Computed values

At the rev-vdW-DF2 level, the dissociation of adsorbed CH<sub>3</sub>CCHCCH<sub>2</sub> into adsorbed CH<sub>2</sub>CCHCCH<sub>2</sub> and H on the Al/Ni-terminated NiAl(110) surface shows a r(C···H) of the scissile bond in the transition structure of 1.71 angstrom, a modulus of the imaginary harmonic frequency of the transition structure on a rigid slab of 763 cm^-1, a net atomic Bader charges summed over the adsorbate in the transition state of -1.93 e and a ZPE correction to the forward barrier of -0.15 eV.
According to rev-vdW-DF2, the loss of one H atom from adsorbed CH<sub>3</sub>C(CH<sub>2</sub>)CH<sub>3</sub> to the Ru(0001) surface, leaving CH<sub>3</sub>C(CH)CH<sub>3</sub>* and H* has a r(C···H) of the scissile bond in the transition structure of 1.57 angstrom, a modulus of the imaginary harmonic frequency of the transition structure on a rigid slab of 819 cm^-1, a net atomic Bader charges summed over the adsorbate in the transition state of -0.37 e and a ZPE correction to the forward barrier of -0.13 eV.
At the rev-vdW-DF2 level, CH<sub>3</sub>N(CH<sub>2</sub>)CH<sub>2</sub>O* + O* → CH<sub>3</sub>N(CH<sub>2</sub>)CHO* + OH* on Cu(111) shows a r(C···H) of the scissile bond in the transition structure of 1.27 angstrom, a H–O distance in the transition state, forming bond of 1.35 angstrom, a modulus of the imaginary harmonic frequency of the transition structure on a rigid slab of 1022 cm^-1, a net atomic Bader charges summed over the adsorbate in the transition state of -1.03 e and a ZPE correction to the forward barrier of -0.14 eV.
According to rev-vdW-DF2, the loss of one H atom from adsorbed HCOOH to the Ni(111) surface, leaving COOH* and H* has a r(C···H) of the scissile bond in the transition structure of 1.33 angstrom, a modulus of the imaginary harmonic frequency of the transition structure on a rigid slab of 338 cm^-1, a net atomic Bader charges summed over the adsorbate in the transition state of -0.32 e and a ZPE correction to the forward barrier of -0.12 eV.
At the rev-vdW-DF2 level, the reaction CH* → C* + H* on N-terminated ε-TaN(10-11) shows a r(C···H) of the scissile bond in the transition structure of 1.90 angstrom, a modulus of the imaginary harmonic frequency of the transition structure on a rigid slab of 714 cm^-1, a net atomic Bader charges summed over the adsorbate in the transition state of -1.44 e and a ZPE correction to the forward barrier of -0.13 eV.
According to rev-vdW-DF2, the reaction Mo((CH3)3CN)2(N(CH3)2)2* → Mo(CH3C(CH2)(CH3)N)((CH3)3CN)(N(CH3)2)2* + H* on Mo/N-terminated β-Mo2N(001) (remark: the program warned about an electronic state) has a r(C···H) of the scissile bond in the transition structure of 1.55 angstrom, a modulus of the imaginary harmonic frequency of the transition structure on a rigid slab of 1012 cm^-1, a net atomic Bader charges summed over the adsorbate in the transition state of -1.69 e and a ZPE correction to the forward barrier of -0.16 eV.
At the rev-vdW-DF2 level, the loss of one H atom from adsorbed CCHCHCHC to the Rh(211) surface, leaving CCHCHCC* and H* shows a r(C···H) of the scissile bond in the transition structure of 1.72 angstrom, a modulus of the imaginary harmonic frequency of the transition structure on a rigid slab of 825 cm^-1, a net atomic Bader charges summed over the adsorbate in the transition state of -0.79 e and a ZPE correction to the forward barrier of -0.17 eV.
According to rev-vdW-DF2, the dissociation of adsorbed CH<sub>3</sub>C into adsorbed CH<sub>2</sub>C and H on the Al/Rh-terminated RhAl(110) surface has a r(C···H) of the scissile bond in the transition structure of 1.67 angstrom, a modulus of the imaginary harmonic frequency of the transition structure on a rigid slab of 718 cm^-1, a net atomic Bader charges summed over the adsorbate in the transition state of -0.89 e and a ZPE correction to the forward barrier of -0.11 eV.
At the rev-vdW-DF2 level, the reaction CH3* → CH2* + H* on Al-terminated θ-CuAl2(001) precovered with 8.2 CH3 per nm² (supercell area of 1.46 nm²) (remark: the surface itself rearranges; the layer rearranges into a higher form than its reference, and a lower one may exist) shows a r(C···H) of the scissile bond in the transition structure of 1.61 angstrom, a modulus of the imaginary harmonic frequency of the transition structure on a rigid slab of 1219 cm^-1, a net atomic Bader charges summed over the adsorbate in the transition state of -1.27 e and a ZPE correction to the forward barrier of -0.20 eV.
At the rev-vdW-DF2 level, the reaction CH3N(C)CH2* → CH2N(C)CH2* + H* on Ni-terminated δ-Ni2Si(100) (axes b < a < c) shows a r(C···H) of the scissile bond in the transition structure of 1.60 angstrom, a modulus of the imaginary harmonic frequency of the transition structure on a rigid slab of 741 cm^-1, a net atomic Bader charges summed over the adsorbate in the transition state of -0.63 e and a ZPE correction to the forward barrier of -0.13 eV.
According to rev-vdW-DF2, the reaction CH2N* → HCN* + H* on Si-terminated C49-TiSi2(021) (axes a < c < b) has a r(C···H) of the scissile bond in the transition structure of 1.67 angstrom, a modulus of the imaginary harmonic frequency of the transition structure on a rigid slab of 831 cm^-1, a net atomic Bader charges summed over the adsorbate in the transition state of -2.10 e and a ZPE correction to the forward barrier of -0.15 eV.
At the rev-vdW-DF2 level, CH<sub>3</sub>NH<sub>2</sub>* → CH<sub>2</sub>NH<sub>2</sub>* + H* on the Si-terminated tetragonal MoSi<sub>2</sub>(112) surface (remark: the barrier may be too low, as DFT didn't follow the whole path) shows a r(C···H) of the scissile bond in the transition structure of 2.46 angstrom, a modulus of the imaginary harmonic frequency of the transition structure on a rigid slab of 47 cm^-1, a net atomic Bader charges summed over the adsorbate in the transition state of -0.14 e and a ZPE correction to the forward barrier of -0.21 eV.